Simulation summary

r²SCAN predicts that Y<sub>2</sub>NiRh<sub>2</sub> (Immm) has a real permittivity ε′ at 633 nm of 1.3 and an ε<sub>2</sub> at 633 nm of 24.
r2SCAN shifted to the HSE06 gap predicts that La2(CN2)NI (Cmmm) has a refractive index n<sub>a</sub> at 589 nm of 2.34, a refractive index for 589 nm light polarised parallel to the b-axis of 2.46 and a refractive index n<sub>c</sub> at 589 nm of 2.32.
r2SCAN+rVV10 gives ZnF2 (Cmce) an electron effective mass m<sub>e</sub>* along the b direction of 0.47 m₀, an effective mass of electrons along the crystallographic a axis of 0.47 m₀ and a m<sub>e</sub>* along c of 0.59 m₀.
r2SCAN+rVV10 predicts that CsGdZnS<sub>3</sub> (Cmcm) has a magnetic moment per atom of 0.00 μ_B/atom.
r²SCAN predicts that ScCu<sub>2</sub>Al<sub>2</sub> (I4/mmm) has a bandwidth of hyperbolic dispersion of 0.00 eV and a mean imaginary part of the interband dielectric function from 800 to 2500 nm of 28.
r2SCAN+U gives Mn<sub>3</sub>B<sub>7</sub>O<sub>13</sub>I (F-43c) an absolute value of eQV_zz/h at the iodine nucleus of 7.80 MHz and a highest I NQR frequency of 2.34 MHz.
HSE predicts that LaNiRhSi<sub>2</sub> (P4/nmm) has a calculated band gap of 0.00 eV.
r2SCAN+rVV10 gives K<sub>2</sub>C<sub>4</sub>O<sub>2</sub>S<sub>2</sub>·2H<sub>2</sub>O (P2<sub>1</sub>/c) a number of electrons in occupied 2p states per O atom of 4.8, a barycentre of the filled part of the O 2p band referenced to the valence band edge E<sub>v</sub> of -4.64 eV, a number of electrons in occupied 3p states per S atom of 4.4 and a barycentre of the filled part of the S 3p band referenced to the valence band edge E<sub>v</sub> of -2.31 eV.